DFT results

According to ωB97M-V/SMD//B3LYP-D4 with no outer waters, aqueous [Mn(HNO3)(OH)(H2O)4]²⁺ (octahedral, quintet, ligand bound by 1 O, protonated at O; ligand, in any protonation state: nitrate) has a highest occupied orbital eigenvalue εH of -11.327 eV, an energy of the lowest unoccupied molecular orbital (which may be diffuse) of -2.125 eV, a ΔG_solv (implicit solvent) of -1003.8 kJ mol⁻¹ and a dipole moment about the center of mass of 19.47 D.

According to ωB97M-V/SMD//B3LYP-D4 with no outer waters, the aqueous [Ru(C2H3O2)3(H2O)3] complex (octahedral, doublet, ligand bound by 3 carboxyl O; ligand, in any protonation state: acetate) has a highest occupied orbital eigenvalue εH of -9.228 eV, an energy of the lowest unoccupied molecular orbital (which may be diffuse) of -0.917 eV, a ΔG_solv (implicit solvent) of -80.6 kJ mol⁻¹ and a molecular electric dipole moment of 2.36 D.

According to ωB97M-V/SMD//B3LYP-D4 with no outer waters, [Ga(C2O4)3]³⁻ in aqueous solution (octahedral, singlet, ligand bound by 6 carboxyl O; ligand, in any protonation state: oxalate) has a highest occupied orbital eigenvalue εH of -9.869 eV, an energy of the lowest unoccupied molecular orbital (which may be diffuse) of 0.958 eV, a ΔG_solv (implicit solvent) of -1396.9 kJ mol⁻¹ and a dipole moment about the center of mass of 0.02 D.

At the ωB97M-V/SMD//B3LYP-D4 with no outer waters level, aqueous [Rh(CH3N5)(OH)(H2O)4]²⁺ (octahedral, singlet, ligand bound by 1 ring N, protonated at ring N; ligand, in any protonation state: 5-aminotetrazolate) shows a highest occupied orbital eigenvalue εH of -9.691 eV, an energy of the lowest unoccupied molecular orbital (which may be diffuse) of -0.113 eV, a ΔG_solv (implicit solvent) of -885.7 kJ mol⁻¹ and a dipole moment about the center of mass of 7.27 D.

At the ωB97M-V/SMD//B3LYP-D4 with no outer waters level, aqueous [Ti(C2H6O7P2)(H2O)4]⁺ (octahedral, doublet, ligand bound by 2 phosphoryl O, protonated at alcohol O and phosphoryl O ×2; ligand, in any protonation state: 1-hydroxyethane-1,1-diphosphonate) shows a highest occupied orbital eigenvalue εH of -8.886 eV, an energy of the lowest unoccupied molecular orbital (which may be diffuse) of 0.368 eV, a ΔG_solv (implicit solvent) of -496.3 kJ mol⁻¹ and a dipole moment about the center of mass of 27.59 D.